DFT results

Within ωB97M-V//ωB97X-D3(BJ), the gas-phase dissociative ionization e⁻ + Zr(OtBu)2 → Zr(OtBu) + OtBu⁺ (rearranged) + 2 e⁻ (remark: not checked against measurements; spin-contaminated) is found to have a thermochemical threshold energy at 0 K of 10.83 eV.